According to LAK on r2SCAN geometries, a metal with a share of the trapped electrons at an O vacancy holding one H (charge -1; with two electrons trapped on metals) in amorphous InGaZnO4 of low density (4.75 g/cm³) (remark: such values missed their lab check, which had only other elements; a learned potential made the glass; some sites may ionize in a larger cell; some sites aren't minima in HSE06; some sites include a lasting rearrangement of the glass; most sites are probably less stable than at charge +1) has a size of the quadrupole coupling C_Q of ¹¹⁵In (mean over the 11 sites where it's bonded to 4 O) of 232 MHz.